Computed values

Compound  Symmetry  Case  Theory  Remark  Electron work function [eV]
Ta₄CN (010) surface  C2/m  7.7 Å film  HSE06  -  3.55
Pt₈Al intermetallic  I4/mmm  (100) facet, 16.5 Å film  HSE06  -  5.05
MgNiIn intermetallic  Pnma  (100) facet, 17.0 Å film  r2SCAN  -  4.04
PtAg  P-3m1  (10-10) surface, 9.6 Å film  r2SCAN  doubtful: the cells may differ in a second way, such as a distortion that only some of them made, so their differences needn't come from the stated change  4.92
Hf₃TiBi₄ intermetallic  Pmmn  two-dimensional (2D) nanosheet, 2 layers  rVV10  -  4.46
scandium molybdenum oxide ScMoO₂  R3̄m  (112̄0) facet, 4.5 Å film  r2SCAN  doubtful: a missing or small moment may come from starting with too little spin, or none  2.71
GeSeTe  P3m1  two-dimensional (2D) nanosheet, 1 layer  HSE06+D3(BJ)  doubtful  5.32
RuCuZn₂ intermetallic  -  (110)-oriented slab, about 8 Å thick, with Ni for the outermost Cu  HSE06  -  4.53
platinum palladium silicide PtPdSi₄  R3̄m  (112̄0) facet, 6.1 Å film  LDA  -  5.11
PdNiSn intermetallic  P2₁/m  (010) facet, 9.4 Å film  HSE06  -  4.53
PdNi₂Sn₄ intermetallic  C2/m  (001) facet, 15.2 Å film  PBEsol  -  4.37
PtPd8Sn2  -  (001) film, about 12 Å thick (on the ordered crystal's own axes), with Cu for the outermost Pd  HSE12s  -  4.24
Pd₈Al intermetallic  -  (001)-oriented slab, about 8 Å thick  optPBE-vdW  -  5.19
Zr2NbSe6  -  I substituting for Se (next to 1 Nb and 2 Zr) in a sheet, 1 in 18  MS0  doubtful  4.95
rhodium gallium antimonide RhGaSb  F4̄3m  (110) facet, 8.6 Å film  r2SCAN  -  4.68
PtAgO2  P2/m  (001) surface, 19.5 Å film  PBEsol  -  5.59